Simulation summary

Crystal	Symmetry	Theory	Formation energy per atom [eV per atom]
Bi2 Li1 O6 Sc1	R3, no. 146	SevenNet-0 (machine-learned potential)	-1.8
As1 In4 N2 P1	Cm, no. 8	r2SCAN	0.0